tetragonal Ba1 Cu1 Fe1 O5 Y1 (#99) by r2SCAN+U → max. atomic moment 3.71 μ_B, spontaneous magnetization 0.00 T, lowest energy among non-FM spin configurations, referenced to FM -122 meV per magnetic atom
tetragonal LiFeO2 (lithium iron dioxide) (#92) by r2SCAN+U → max. atomic moment 3.71 μ_B, spontaneous magnetization 0.00 T, lowest energy among non-FM spin configurations, referenced to FM -261.8 meV per magnetic atom [measured: LiFeO2 (tetragonal, I41/amd): ordered moment = 4.5 μB (for Fe, 77 K)]
monoclinic vanadium(IV) oxide (#14) by r2SCAN+U → max. atomic moment 0.82 μ_B, spontaneous magnetization 0.39 T, lowest energy among non-FM spin configurations, referenced to FM 17.5 meV per magnetic atom
monoclinic Au1 Cu1 O5 V1 (#12) by r2SCAN+U → max. atomic moment 0.67 μ_B, spontaneous magnetization 0.00 T, lowest energy among non-FM spin configurations, referenced to FM -4.8 meV per magnetic atom
cubic Ca1 Cu3 Ge2 O12 V2 (#201) by DFT-r2SCAN → max. atomic moment 0.77 μ_B, spontaneous magnetization 0.00 T, lowest energy among non-FM spin configurations, referenced to FM -46 meV per magnetic atom
monoclinic Cu3 Mg2 O6 Os1 (#12) by r2SCAN+U → max. atomic moment 1.39 μ_B, spontaneous magnetization 0.00 T, lowest energy among non-FM spin configurations, referenced to FM -21.9 meV per magnetic atom
cubic Mn7 O12 Sn1 (#205) by r2SCAN+U → max. atomic moment 3.82 μ_B, spontaneous magnetization 1.53 T, unsigned degree of spin polarisation at E_F 100 %, lowest energy among non-FM spin configurations, referenced to FM 10 meV per magnetic atom
orthorhombic K1 Na1 O4 Ru1 (#33) by DFT-r2SCAN → max. atomic moment 0.82 μ_B, spontaneous magnetization 0.00 T, lowest energy among non-FM spin configurations, referenced to FM -31 meV per magnetic atom